Simulation summary

[DFT (LDA)] orthorhombic ordered PdGe0.5Si0.5(100) surface (Pmn21, no. 31), 5.2 Å thin film: density of states N(E) averaged over approximately EF ± 0.2 eV = 0.371 states/eV per atom
[DFT (LDA)] tetragonal Ru2WTi(110) surface (P4/mmm, no. 123), 12.5 Å thin film: density of states N(E) averaged over approximately EF ± 0.2 eV = 0.846 states/eV per atom
[rev-vdW-DF2] monoclinic SnCuAg2 (P21/m, no. 11): density of states N(E) averaged over approximately EF ± 0.2 eV = 0.247 states/eV per atom
[SCAN] D022-TiGa3 (I4/mmm), (100) surface, 5.7 Å film: density of states N(E) averaged over approximately EF ± 0.2 eV = 0.802 states/eV per atom
[DFT-PBEsol] tetragonal AgZr2(001) surface (I4/mmm, no. 139), 6.0 Å thin film: density of states N(E) averaged over approximately EF ± 0.2 eV = 1.782 states/eV per atom
[rev-vdW-DF2] monoclinic SnZrS2Se2 (Cm, no. 8), two-dimensional structure, 1-layer-thick film: density of states N(E) averaged over approximately EF ± 0.2 eV = 0.152 states/eV per atom
[PBEsol+D3] tetragonal AgLi(001) surface (I41/amd, no. 141), 7.5 Å thin film (remark: doubtful): density of states N(E) averaged over approximately EF ± 0.2 eV = 0.269 states/eV per atom
[DFT-PBE] rhombohedral Cu4SrAs2(10-10) surface (R-3m, no. 166), 6.1 Å thin film: density of states N(E) averaged over approximately EF ± 0.2 eV = 0.364 states/eV per atom
[revPBE] tetragonal Fe2YSi2(100) surface (I4/mmm, no. 139), 7.8 Å thin film (remark: doubtful): density of states N(E) averaged over approximately EF ± 0.2 eV = 1.225 states/eV per atom
[DFT-PBE] hexagonal ordered Ta0.5Nb0.5P (P-6m2, no. 187) (remark: doubtful): density of states N(E) averaged over approximately EF ± 0.2 eV = 0.175 states/eV per atom
[DFT (LDA)] tetragonal Al3Rh(110) surface (P4/mmm, no. 123), 4.0 Å thin film: density of states N(E) averaged over approximately EF ± 0.2 eV = 0.608 states/eV per atom
[DFT-r2SCAN] trigonal BiSnCuAu(11-20) surface (P3m1, no. 156), 6.7 Å thin film: density of states N(E) averaged over approximately EF ± 0.2 eV = 0.507 states/eV per atom
[DFT-PBEsol] CoNiCu2 (Pmmm): density of states N(E) averaged over approximately EF ± 0.2 eV = 1.198 states/eV per atom, avg. Fermi velocity vF = 2.432 10⁵ m/s, spin polarization around the Fermi energy = -67.14 %, Voigt–Reuss–Hill shear modulus = 71.37 GPa, Young's modulus (Voigt–Reuss–Hill average) = 190.8 GPa, maximum site-projected spin moment = 1.618 Bohr magnetons
[DFT-PBEsol] Ga3AsSb2 (P3m1), (11-20) surface, 6.3 Å film (remark: doubtful): density of states N(E) averaged over approximately EF ± 0.2 eV = 0.068 states/eV per atom
[DFT-PBE] trigonal Al2GaCaAs(11-20) surface (P3m1, no. 156), 6.3 Å thin film: density of states N(E) averaged over approximately EF ± 0.2 eV = 0.411 states/eV per atom
[PBE+D3(BJ)] orthorhombic LaNdTe6 (Amm2, no. 38), two-dimensional structure, 1-layer-thick film (remark: doubtful): density of states N(E) averaged over approximately EF ± 0.2 eV = 0.415 states/eV per atom, spin polarization around the Fermi energy = 41.70 %
[DFT-PBEsol] tetragonal Ti2CN (P4/mmm, no. 123): density of states N(E) averaged over approximately EF ± 0.2 eV = 0.307 states/eV per atom, avg. Fermi velocity vF = 6.109 10⁵ m/s
[DFT-r2SCAN] orthorhombic Si3C(110) surface (Imm2, no. 44), 16.1 Å thin film: density of states N(E) averaged over approximately EF ± 0.2 eV = 0.155 states/eV per atom
[DFT-PBE] orthorhombic NiZrSi2(100) surface (Pmn21, no. 31), 3.9 Å thin film (remark: doubtful): density of states N(E) averaged over approximately EF ± 0.2 eV = 0.460 states/eV per atom
[r2SCAN+rVV10] monoclinic PtHfS2Te2 (Pm, no. 6), two-dimensional structure, 2-layer: density of states N(E) averaged over approximately EF ± 0.2 eV = 0.216 states/eV per atom
[DFT-PBE] hexagonal GaTi2As3 (P-6m2, no. 187): density of states N(E) averaged over approximately EF ± 0.2 eV = 0.379 states/eV per atom, c11 = 91.27 GPa, c12 = 28.23 GPa, c13 = 31.56 GPa, c33 = 80.73 GPa, c44 = -6.75 GPa
[DFT-PBE] monoclinic NiPdSi2 (P21/m, no. 11): density of states N(E) averaged over approximately EF ± 0.2 eV = 0.312 states/eV per atom
[DFT (LDA)] In4Sn (C2/m), (010) surface, 5.3 Å film: density of states N(E) averaged over approximately EF ± 0.2 eV = 0.523 states/eV per atom
[DFT-PBE] NiGe, (100)-oriented film, ≈8 Å thick, Ge → Al substitution at the outermost Ge sites: density of states N(E) averaged over approximately EF ± 0.2 eV = 0.549 states/eV per atom
[DFT-PBEsol] monoclinic TiNi(010) surface (P21/m, no. 11), 11.9 Å thin film: density of states N(E) averaged over approximately EF ± 0.2 eV = 0.986 states/eV per atom
[rev-vdW-DF2] monoclinic CrWSi4(100) surface (C2/m, no. 12), 7.7 Å thin film (remark: doubtful): density of states N(E) averaged over approximately EF ± 0.2 eV = 0.644 states/eV per atom
[PW91] Rh, (111)-oriented film, ≈11 Å thick, Rh → Au substitution at the outermost Rh sites: density of states N(E) averaged over approximately EF ± 0.2 eV = 1.139 states/eV per atom
[WC] PtVSi, (110)-oriented film, thickness ≈ 8 Å, indices referred to the ordered cell: density of states N(E) averaged over approximately EF ± 0.2 eV = 0.852 states/eV per atom, spin polarization around the Fermi energy = 24.98 %, maximum site-projected spin moment = 1.478 Bohr magnetons
[DFT-PBEsol] orthorhombic ordered RuP0.5As0.5 (Pmn21, no. 31): density of states N(E) averaged over approximately EF ± 0.2 eV = 0.581 states/eV per atom, Voigt–Reuss–Hill shear modulus = 73.28 GPa, Young's modulus (Voigt–Reuss–Hill average) = 197.7 GPa
[DFT-PBEsol] RuIr (C2/m), (100) surface, 8.8 Å film: density of states N(E) averaged over approximately EF ± 0.2 eV = 1.212 states/eV per atom
[r2SCAN+rVV10] orthorhombic NbZr2CN2 (Imm2, no. 44): density of states N(E) averaged over approximately EF ± 0.2 eV = 0.318 states/eV per atom
[DFT-PBE] tetragonal NiCoSi4(101) surface (P4/mmm, no. 123), 12.3 Å thin film: density of states N(E) averaged over approximately EF ± 0.2 eV = 0.263 states/eV per atom